{"compound": "tetragonal MoRu2Ni", "space_group": "P4/mmm, No. 123", "method": "MACE-MPA-0 (machine-learned potential)", "elastic constant C44 [GPa]": 152.4, "Poisson's ratio (Hill average)": 0.307, "longitudinal speed of sound in a polycrystal [km/s]": 6.465, "transverse speed of sound in a polycrystal [km/s]": 3.414, "elastic Debye temperature [K]": 477.3}
{"compound": "trigonal SnGeTiO6", "space_group": "P312, No. 149", "method": "MACE-MPA-0+D3(BJ) (machine-learned potential)", "formation energy [eV/atom]": -2.29}
{"compound": "trigonal HfTi3Ga2N2", "space_group": "P3m1, No. 156", "method": "DFT-LDA", "calculated band gap [eV]": 0.00}
{"compound": "monoclinic Al3GaSnAs2Se", "space_group": "Cm, No. 8", "method": "r2SCAN meta-GGA", "electron effective mass [m_e]": 0.14}
{"compound": "trigonal SrSn2Te3", "space_group": "P-3m1, No. 164", "method": "GLLB-SC", "electron effective mass [m_e]": 0.20}
{"compound": "orthorhombic InAlPSb", "space_group": "Pmm2, No. 25", "system": "lattice fixed to that of InAlAsSb", "method": "r2SCAN meta-GGA", "remark": "without LO-TO splitting", "highest zone-center phonon [cm-1]": 363}
{"compound": "anatase (TiO2)", "system": "(100) in-plane biaxial strain of -2%", "method": "r2SCAN meta-GGA", "calculated smallest direct gap [eV]": 2.906, "lab value": "unstrained TiO2 (anatase, I41/amd): smallest direct gap = 3.5 eV"}
{"compound": "Pt10PdAu", "space_group": "C2/m", "method": "DFT (PBEsol)", "volume [Å³/atom]": 15.1}
{"compound": "Zr8Pt2AgAu", "space_group": "I4/mmm", "system": "-2.4% biaxial strain in the (100) plane, other dimensions held", "method": "DFT (PBEsol)", "lowest optical phonon at the zone centre (negative if imaginary) [cm⁻¹]": 38.98}
{"compound": "VAu4", "space_group": "I4/mmm", "system": "-1.5% biaxial strain in the (001) plane", "method": "HSE06 hybrid DFT", "density of states within about 0.2 eV of the Fermi level [states/eV per atom]": 0.443, "energy relative to the unstrained cell [meV/atom]": 2.726, "mean in-plane stress, positive in tension [GPa]": -1.929}
{"compound": "orthorhombic HfTi2V6Mn3", "space_group": "Immm, No. 71", "method": "PET-OMat-S (machine-learned potential)", "volume [Å³/atom]": 13.8}
{"compound": "monoclinic PtSSe", "space_group": "C2/m, No. 12", "system": "(100) in-plane biaxial strain of +2.4%", "method": "r2SCAN+D3(BJ)", "volume [Å³/atom]": 21.8}